Crystal; System; Functional; Remark; Result
clean ruthenium (0001) surface; inhibitor layer of chlorotrimethylsilane (bound by SiMe3Cl → SiC3H8Cl* + ½ H2), in-plane cell area 1.57 nm²; r²SCAN+rVV10; "this method missed its lab check on layers' densities and losses; a denser layer of further products may form; a molecule has in effect broken; another form might fill its gaps"; ΔE_rxn per added molecule, 0.6 → 1.9 nm⁻² -1.36 eV
gas-phase ion-pair formation e⁻ + BF3(thf) → BF3⁻ + THF⁺ + e⁻; thf: tetrahydrofuran; PBE0-D3(BJ)//ωB97X-D3(BJ); not checked against measurements; thermodynamic energy threshold E_thr at 0 K 10.17 eV
GaN (11-20) surface, otherwise clean; reaction C2H5* + H* → C2H6(g) (recombinative desorption) at two bonded surface atoms (Ga-C2H5 and N-H), in-plane supercell area 1.14 nm²; rev-vdW-DF2//r²SCAN+rVV10; not checked against measurements; "net reaction energy to the desorbed, separated products 0.81 eV; E_rxn, adsorbed final state, no desorption 0.52 eV; desorption energy of the gaseous product 0.29 eV"
clean (10-10) surface of AlN; "O atom (in C5H7O2; bonded to C, and to Al of the surface; O-C 1.37 Å, O-surface Al 1.75 Å) of reacted acetylacetone (enol) (split into C5H7O2 (on Al and N) and H (on N)), adsorbed at a surface density of 1.08 × 10¹⁴ per cm²"; HSE06 ΔSCF on r²SCAN+rVV10 geometries; "not checked against measurements; other products may be lower"; ΔEB(O 1s) vs. C-bound O in Hacac(g) -1.36 eV
La-for-Hf substitution in a metal-insulator-metal structure of monoclinic HfO2(010) with Mo(110) contacts and 5.6 nm⁻² of excess O; site in the monoclinic-phase HfO2 film with 7 O bonds, 8.0 Å from the electrode's outermost plane at interface 1, 9.4×10¹³ cm⁻²; r2SCAN meta-GGA; "one site in one model; not checked against measurements"; defect formation energy with EF fixed at the electrode's Fermi level and bulk dhcp La and hcp Hf as reservoirs 1.19 eV
clean (010) face of orthorhombic NiSi (Pnma, shortest axis b); "surface Ni atom (bonded to 4 Si, and to In of the adsorbate; 0.1 Å below the adsorbate-free surface's top heavy atom; one of 2 alike) beside reacted InMe3 (split into CH3In (on Ni and Si) and 2 × CH3 (on Si)), adsorbed at a surface density of 0.89 × 10¹⁴ per cm²"; RPBE ΔSCF on r²SCAN+rVV10 geometries; "its lab check passed, but had no case like this; the thin slab distorts; the surface is metastable, as it has a lower form; its calibration, in a metal, may not carry over; other products may be lower"; Ni 2p3/2 BE (vs. EF, one-point calibration to experiment) 852.86 eV
gas-phase dissociative ionization e⁻ + Ta(NtBu)(NEtMe)3 → Ta(NtBu)(NEtMe)2⁺ (rearranged) + NEtMe + 2 e⁻; -; ωB97M-V//ωB97X-D3(BJ); not checked against measurements; thermodynamic energy threshold E_thr at 0 K 9.68 eV
the gas-phase reaction SiMe3(NHSiMe3) → SiMe2(NHSiMe3) + Me; -; a collision-limit estimate on ωB97M(2)//PBE0-D3(BJ); not checked against measurements; "upper-bound log10 k(p→∞) at 200 °C, with k in s⁻¹ -24.3; upper-bound log10 k(p→∞) at 300 °C, with k in s⁻¹ -16.8; upper-bound log10 k(p→∞) at 400 °C, with k in s⁻¹ -11.5"
the gas-phase dissociative ionization e⁻ + ZnH(OH) → Zn(OH)⁺ + H + 2 e⁻; -; CCSD(T)//ωB97X-D3(BJ); not checked against measurements; thermodynamic energy threshold E_thr at 0 K 12.09 eV
HfO2 (polar orthorhombic Pca2₁) doped with Bi on 6.25% of the cation sublattice and charge-balanced by vacancies on 1.56% of O sites; fully relaxed (zero stress), one Hf30Bi2O63 SQS realization, single ferroelectric domain, Voigt axes 1 ∥ long lattice vector and 3 ∥ P counted from fluorite; r2SCAN meta-GGA; not checked against measurements; "elastic modulus C11 344 GPa; elastic modulus C22 378 GPa; elastic modulus C33 381 GPa; elastic modulus C23 125 GPa; elastic modulus C13 101 GPa; elastic modulus C12 131 GPa"
a-InGaZnO (In:Ga:Zn = 1:3:6); "In atom (neighbours O at 2.08, 2.15, 2.17, 2.17 and 2.25 Å; nearest metal Zn at 3.04 Å; 5.01 Å from the defect) at an O vacancy (charge +1; the missing O was bonded to 1 In and 2 Zn; nearest metals In at 2.0 Å, Zn at 2.5 Å, Zn at 2.9 Å, Zn at 2.9 Å and Zn at 3.0 Å)"; HSE06 on r²SCAN geometries; "a learned potential made the glass; it may ionize in a larger cell; this form is never the stable one in HSE06"; "Ns↑ − Ns↓ in the atom's PAW sphere 0.009 electrons; p-electron spin moment of the atom within its PAW sphere 0.006 electrons; d-projected spin population within the atomic PAW sphere 0.002 electrons"
the reaction CH3Br* → CH3* + Br* on Si-terminated hexagonal MoSi2(10-11); -; harmonic transition-state theory on RPBE//rev-vdW-DF2; -; "log10(k1/s⁻¹), forward step, T = 200 °C 1.5; log10(k1/s⁻¹), forward step, T = 300 °C 3.3; log10(k1/s⁻¹), forward step, T = 400 °C 4.5; log10 of the reaction probability per gas-surface collision at 300 °C -12.5"